DFT results

Within rev-vdW-DF2//r²SCAN+rVV10, AsH3 adsorbed on H/Si(100)-(2×1) at one H per dimer atom (1.18 nm² supercell) (remark: not checked against measurements) is found to have a molecular adsorption energy (negative if bound) of -0.20 eV.

Tricarbonyl(trimethylenemethane)ruthenium adsorbed on a full inhibitor layer of bis(dimethylamino)dimethylsilane (bound by SiMe2(NMe2)2 + H* → SiC4H12N* + C2H7N; 1.4 per nm²), less one molecule per cell, on Cu$_2$O(100) with bridging OH at an areal density of 5.6/nm², standing in for copper's native oxide (1.43 nm² supercell) was studied in rev-vdW-DF2//r²SCAN+rVV10 (remark: not checked against measurements), where its molecular adsorption energy (negative if bound) equals -0.57 eV.

Within optB88-vdW//r²SCAN+rVV10, tricarbonyl(trimethylenemethane)ruthenium adsorbed on a full inhibitor layer of hexanethiol (bound by HexSH → C6H13S* + ½ H2; 6.1 per nm²) on clean Cu(111) surface (1.48 nm² supercell) (remark: not checked against measurements) is found to have a molecular adsorption energy (negative if bound) of -0.37 eV.

Within r²SCAN+rVV10, tetrakis(dimethylamido)hafnium adsorbed on a full inhibitor layer of butylamine (bound by BuNH2 → C4H10N* + ½ H2; 2.5 per nm²), less one molecule per cell, on clean Ru(0001) surface (1.57 nm² supercell) (remark: not checked against measurements) is found to have a molecular adsorption energy (negative if bound) of -1.90 eV.

Within HSE06-D3(BJ)//r²SCAN+rVV10, bis(cyclopentadienyl)dihydridomolybdenum adsorbed on a full inhibitor layer of (dimethylamino)trimethylsilane (bound by SiMe3(NMe2) + H* → SiC3H9* + C2H7N; 2.7 per nm²), less one molecule per cell, on amorphous Al$_2$O$_3$ with 7.2 OH/nm² (1.11 nm² supercell) (remark: not checked against measurements; one patch of a glass that a learned potential made; the slab has a lower form) is found to have a molecular adsorption energy (negative if bound) of -1.02 eV.

Dicarbonyl(cyclopentadienyl)cobalt adsorbed on amorphous SiO2 with 4.1 OH per nm² (1.45 nm² cell) was studied in r²SCAN+rVV10 (remark: not checked against measurements; one patch of a glass that a learned potential made; the slab has a lower form), where its molecular adsorption energy (negative if bound) equals -0.98 eV.

3-hexyne adsorbed on clean W(110) surface (1.13 nm² supercell) was studied in r²SCAN+rVV10, where its molecular adsorption energy (negative if bound) equals -5.03 eV.

MoCl5 adsorbed on β-Si$_3$N$_4$(0001) surface terminated with 6.0 OH nm⁻² and 6.0 NH nm⁻² (1.50 nm² supercell) was studied in HSE06-D3(BJ)//r²SCAN+rVV10 (remark: not checked against measurements; includes a surface proton's move; the slab has a lower form), where its molecular adsorption energy (negative if bound) equals -1.76 eV.

Tricarbonyl(cycloheptatriene)molybdenum adsorbed on a full inhibitor layer of trimethoxy(propyl)silane (bound by Si(nPr)(OMe)3 → SiC5H13O2* + CH2O* + ½ H2; 2.0 per nm²) on bare Mo(110) (1.54 nm² cell) was studied in rev-vdW-DF2//r²SCAN+rVV10 (remark: not checked against measurements; it binds more strongly between the inhibitors), where its molecular adsorption energy (negative if bound) equals -0.66 eV.

Tricarbonyl(trimethylenemethane)ruthenium adsorbed on a full inhibitor layer of benzotriazole (bound by benzotriazole → C6H4N3* + ½ H2; 5.0 per nm²), less one molecule per cell, on pristine TiN(100) (1.78 nm² supercell) was studied in rev-vdW-DF2//r²SCAN+rVV10 (remark: not checked against measurements), where its molecular adsorption energy (negative if bound) equals -0.37 eV.

Bis(tert-butylimido)bis(dimethylamido)molybdenum adsorbed on amorphous TiO2 with 4.1 OH per nm² (1.46 nm² cell) was studied in r²SCAN+rVV10 (remark: not checked against measurements; one patch of a glass that a learned potential made), where its molecular adsorption energy (negative if bound) equals -1.87 eV.

Bis(ethylcyclopentadienyl)ruthenium adsorbed on a full inhibitor layer of bis(dimethylamino)dimethylsilane (bound by SiMe2(NMe2)2 + H* → SiC4H12N* + C2H7N; 3.1 per nm²), less one molecule per cell, on amorphous Ta$_2$O$_5$ with 4.7 OH/nm² (1.27 nm² supercell) was studied in HSE06-D3(BJ)//r²SCAN+rVV10 (remark: not checked against measurements; one patch of a glass that a learned potential made; the slab has a lower form), where its molecular adsorption energy (negative if bound) equals -0.81 eV.

Tricarbonyl(trimethylenemethane)ruthenium adsorbed on a full inhibitor layer of butylphosphonic acid (bound by BuPO3H2 + OH* → PC4H10O3* + H2O; 1.4 per nm²) on amorphous WO3 with 4.1 OH per nm² (a model of tungsten's native oxide) (1.46 nm² cell) was studied in r²SCAN+rVV10 (remark: not checked against measurements; one patch of a glass that a learned potential made), where its molecular adsorption energy (negative if bound) equals -0.74 eV.

Within HSE06-D3(BJ)//r²SCAN+rVV10, tetrakis(tert-butoxo)hafnium adsorbed on amorphous HfO$_2$ with 6.7 OH/nm² (2.39 nm² supercell) (remark: not checked against measurements; one patch of a glass that a learned potential made) is found to have a molecular adsorption energy (negative if bound) of -2.52 eV.

MoCl5 adsorbed on a full inhibitor layer of trimethoxy(propyl)silane (bound by Si(nPr)(OMe)3 → SiC5H13O2* + CH3O*; 1.3 per nm²) on clean C54-TiSi$_2$(001) (1.57 nm² supercell) was studied in r²SCAN+rVV10 (remark: not checked against measurements; includes a rearrangement of the surface; the inhibitors move aside, over an unknown barrier; the slab has a lower form), where its molecular adsorption energy (negative if bound) equals -5.31 eV.

MoO2Cl2 adsorbed on a full inhibitor layer of acetylacetone (enol) (bound by Hacac + OH* → C5H7O2* + H2O; 3.0 per nm²) on hydroxylated monoclinic ZrO$_2$($\bar{1}$11) with 4.5 bridging OH nm⁻² (1.33 nm² supercell) was studied in rev-vdW-DF2//r²SCAN+rVV10 (remark: not checked against measurements), where its molecular adsorption energy (negative if bound) equals -0.46 eV.

Within HSE06-D3(BJ)//r²SCAN+rVV10, (ethylcyclopentadienyl)(pyrrolyl)ruthenium adsorbed on amorphous MoO$_3$ with 4.1 OH/nm² (model of the native oxide on Mo) (1.46 nm² supercell) (remark: not checked against measurements; one patch of a glass that a learned potential made) is found to have a molecular adsorption energy (negative if bound) of -1.34 eV.